We ran r2SCAN meta-GGA on the Y2ZrBi2Se (10-14) surface [P63/mmc] and found that its surface energy γ is 0.88 J/m^2.
We ran r2SCANh on monoclinic YNiO3 perovskite and found that its magnetic moment per atom is 0.20 μB/atom.
We ran r2SCAN meta-GGA on Y2RuO6 [P212121] and found that its cell volume per atom is 12.8 Å3/atom.
When RuAl2Sn4 [Pmma] is calculated with r2SCAN meta-GGA, the ΔE_f is -0.17 eV/atom.
When Cd5Mn2Fe8Ga6S28 [I-42m] is calculated with r2SCAN meta-GGA, the elastic shear modulus is 19 GPa and the elastic modulus is 50 GPa.
We ran HSE06 hybrid DFT on La2CuTiO6 [C2/c] and found that its highest magnetic moment on any atom is 0.69 μ_B, its μ_0M is 0.00 T and its energy by which FM order is favored over the best competing order is -167 meV per magnetic atom.
When the Tl3CuTeSe (2 1 1) surface [I213] is calculated with r2SCAN+rVV10 (remark: perhaps lowered by a distortion), the surface energy γ is 0.20 J/m^2.
We ran r2SCAN meta-GGA on Na2CoSn5 [I-42d] and found that its cell volume per atom is 26.8 Å3/atom.
When Co2IrSn [F-43m] is calculated with r2SCAN meta-GGA, the cell volume per atom is 14.2 Å3/atom.
When CaMo3P [P-6m2] is calculated with r2SCAN meta-GGA, the cell volume per atom is 19.0 Å3/atom.
We ran r2SCAN meta-GGA on RbK3Na2Al2H12 [Pn-3m] and found that its mass per unit volume is 1.96 g/cm3, its signed distance to the hull of all other phases (positive above) is 2 meV/atom and its E_coh is 2.37 eV/atom.
We ran r2SCAN meta-GGA on Ti4CN3 [R-3m] and found that its magnetic moment per atom is 0.00 μB/atom.
We ran r2SCAN meta-GGA on the Na3Co4Sn13 (1 0 0) surface [Pm-3n] (treated as non-magnetic) and found that its surface energy γ is 0.57 J/m^2.
We ran r2SCAN+rVV10 on CaSn2 [C2/m] and found that its cell volume per atom is 26.7 Å3/atom.
When Ba3CaH7 [Cmcm] is calculated with r2SCAN meta-GGA, the magnetic moment per atom is 0.00 μB/atom.
We ran r2SCAN+rVV10 on BaWC2 [I4/mmm] and found that its magnetic moment per atom is 0.00 μB/atom.
We ran r2SCAN meta-GGA on Cu2RuWO6 [P1] and found that its cell volume per atom is 10.9 Å3/atom.
When BiRuO5 [P-1] is calculated with r2SCAN+rVV10, the ΔE_f is -1.01 eV/atom.
When Lu2MoFe3 [P63/mmc] is calculated with r2SCAN meta-GGA, the mass per unit volume is 10.28 g/cm3, the signed distance to the hull of all other phases (positive above) is 72 meV/atom, the E_coh is 4.69 eV/atom and the electronic DOS g(E_F) is 1.00 per eV per atom.
When TiV2Pd9 [P-3m1] is calculated with r2SCAN meta-GGA, the highest magnetic moment on any atom is 1.82 μ_B, the μ_0M is 0.00 T, the absolute DOS spin polarization at E_F is 0.00 % and the energy by which FM order is favored over the best competing order is -41 meV per magnetic atom.
We ran r2SCAN+U+rVV10 on V2MoO7 [P4mm] and found that its mass per unit volume is 4.06 g/cm3 and its signed distance to the hull of all other phases (positive above) is 137 meV/atom.
We ran r2SCAN+U on Rb2BiCu3F11 [Cm] and found that its mass per unit volume is 4.63 g/cm3.
When Ba2GaSe3 [P21] is calculated with r2SCAN meta-GGA, the magnetic moment per atom is 0.00 μB/atom.
We ran r2SCAN+rVV10 on KAsTeO6 [P312] and found that its mass per unit volume is 4.34 g/cm3, its signed distance to the hull of all other phases (positive above) is -60 meV/atom and its E_coh is 4.08 eV/atom.
We ran r2SCAN+rVV10 on the RbTlBr4 (1 1 0) surface [I41/a] and found that its surface energy γ is 0.19 J/m^2.
When V3Mn6C [I4/mmm] is calculated with r2SCAN meta-GGA, the bulk modulus is 114 GPa.
We ran r2SCAN meta-GGA on Sr3AgNb3O11 [Cmc21] and found that its mass per unit volume is 5.25 g/cm3 and its E_coh is 6.19 eV/atom.
We ran r2SCAN+rVV10 on Sn3S5 [P-1] and found that its magnetic moment per atom is 0.00 μB/atom.
We ran r2SCAN meta-GGA on Ga2N [P2221] and found that its ΔE_f is -0.40 eV/atom.
We ran r2SCAN meta-GGA on the HgTeO2F2 (1 0 0) surface [Cmcm] and found that its surface energy γ is 0.19 J/m^2.
When Cu2Mg2O3 [Pmm2] is calculated with r2SCAN meta-GGA, the magnetic moment per atom is 0.00 μB/atom.
When Zr6Si [C2/m] is calculated with r2SCAN meta-GGA, the cell volume per atom is 21.7 Å3/atom.